DFT results

| formula | space group | case | method | remark | result | expt. |
|---|---|---|---|---|---|---|
| Ca2BiSbO6 | R-3, no. 148 | W dopant on a Sb site, substitution level 1/4 | r²SCAN | - | total spin moment per cell 1 μ_B; largest atomic spin magnetic moment 0.447 μ_B | - |
| HfSnPtS6 | P3m1, no. 156 | neutral Pt-on-Sn antisite defect, simulation box of 36 atoms | r²SCAN | - | calculated largest gap near EF 1.102 eV; calculated electronic gap between occupied and empty levels 1.102 eV | - |
| ordered Ge0.3Si0.7 | I-4m2, no. 119 | neutral missing Si atom (site 2 of 4), Si-rich case, periodic cell with 50 atoms | LDA | doubtful: it includes the strain energy of another functional's geometry | energy of formation 4.01 eV | - |
| NaMgAsO4 | I-4, no. 82 | Mo dopant on an As site, substitution level 1/5 | r2SCAN+rVV10 | - | substitution energy -0.55 eV | - |
| TlCNS | Pbcm | - | r²SCAN | - | enthalpy of formation -0.06 eV per atom | formation enthalpy 6.8 kcal/mol, or 0.0737 eV/atom (single crystal, 298 K) |
| La8PtAu2 | C2/m, no. 12 | (110) surface, film 5.0 angstroms in thickness | r²SCAN | - | calculated energy gap 0.00 eV | - |
| CaIr4Si2 | P4_2/mnm, no. 136 | (001) surface, film 3.8 angstroms in thickness | r²SCAN | - | electron work function 4.38 eV | - |
| NaTaN2 | I-42d, no. 122 | - | PBEsol | - | cell volume per atom 15.5 Å³/atom | - |
| CoNiCu4 | P3m1, no. 156 | - | PBEsol | - | cell volume per atom 11.0 Å³/atom | - |
| Hf6PtSe2 | P-62m, no. 189 | (10-10) surface, film 19.2 angstroms in thickness | r²SCAN | - | electron work function 3.79 eV | - |
| Sc2V3O8 | C2/m, no. 12 | (100) surface, film 9.9 angstroms in thickness | HSE06 | - | E_vac − E_CBM 1.01 eV | - |
| Ca2GeS4 | Fddd, no. 70 | - | LMBJ | - | directional harmonic mean hole mass ⟨1/mh*⟩⁻¹ 1.084 mₑ | - |
| LaPdIn | P31m, no. 157 | - | PBEsol | - | average DOS within approximately ±0.4 eV of the Fermi level 0.681 states/eV per atom | - |
| Th2N2Se | P-3m1, no. 164 | (11-20) surface, film 4.0 angstroms in thickness | HSE06 | - | calculated energy gap 2.33 eV | - |
| TaV2MoO6 | P1, no. 1 | F dopant on an O site (site 2 of 2), substitution level 1/18 | PBEsol+DMFT | - | max. long-lived d moment (PM state) 2.750 μ_B; max. instantaneous d moment 2.878 μ_B | - |
| MgYRh | P-62m, no. 189 | - | r²SCAN | - | average DOS within approximately ±0.2 eV of the Fermi level 0.521 states/eV per atom | - |
| Sr3MgAl8 | R3m | - | r2SCAN+D3(BJ)+SOC | - | average DOS within approximately ±0.4 eV of the Fermi level 0.505 states/eV per atom | - |
| FeTi2Si2 | C2/m, no. 12 | - | PET-OMat-S (machine-learned potential) | - | cell volume per atom 14.0 Å³/atom | - |
| Ga7P4As2Sb | R3m | Si substituting for Ga (site 3 of 7), 1 in 21 | SG4 | doubtful: it includes the strain energy of another functional's geometry | substitution energy 1.32 eV | - |
| D022 vanadium trialuminide | I4/mmm, no. 139 | Rh dopant on an Al site (site 2 of 2), substitution level 1/27 | HSE06 | - | average DOS within approximately ±0.4 eV of the Fermi level 0.356 states/eV per atom | - |
| ZrMoSi | Pnma | (010) surface, 3.5 Å film | PET-OMat-S (machine-learned potential) | - | γ_surf 2.27 J m⁻² | - |
| Fe3Co3Ni | I4mm, no. 107 | - | EAM (force field) | - | compression modulus 146 GPa | - |
| SrBiAs | Cmcm, no. 63 | (001) surface, film 4.3 angstroms in thickness | r2SCAN+D3(BJ)+SOC | - | electron work function 3.96 eV | - |
| Ni2GaGeO6 | R3, no. 146 | Fe dopant on a Ga site, substitution level 1/4 | HSE06 | doubtful: the cells may be in different spin or electronic states, so their differences needn't come from the stated change | average DOS within approximately ±0.4 eV of the Fermi level 0.078 states/eV per atom; largest atomic spin magnetic moment 4.128 μ_B | - |
| V2CdBr6 | C2/m, no. 12 | 2D slab, 1L | LDA | not the ground state | VBM depth below vacuum 4.51 eV | - |
| Mg4HfAg5 | P4/mmm, no. 123 | (101) surface, film 6.3 angstroms in thickness | WC | - | average DOS within approximately ±0.2 eV of the Fermi level 0.519 states/eV per atom | - |
| PdNiCuSn | Pmmm, no. 47 | Ag dopant on a Pd site, with 25% silver | r2SCAN+rVV10 | - | average DOS within approximately ±0.4 eV of the Fermi level 0.432 states/eV per atom | - |
| AcLaTl2Se4 | P2/m, no. 10 | - | HSE06 | - | cell volume per atom 33.6 Å³/atom | - |
| CaCuAu3Al8 | C2/m, no. 12 | - | r²SCAN | - | enthalpy of formation -0.33 eV per atom | - |
| MgZn3Sn2O8 | C2/m | N substituting for O (next to 1 Mg, 2 Sn and 1 Zn), 1 in 16 | r2SCAN+D3(BJ) | doubtful: it includes the strain energy of another functional's geometry | substitution energy 4.99 eV | - |
| Sb2Se3 | C2/m | - | rev-vdW-DF2 | - | G_VRH 23.78 GPa; VRH Young's modulus 59.18 GPa; ν_VRH 0.244 | - |
| W2Pt4Ni3 | C2/m | (001) surface, 15.1 Å film | PBEsol | - | γ_surf 2.66 J m⁻² | - |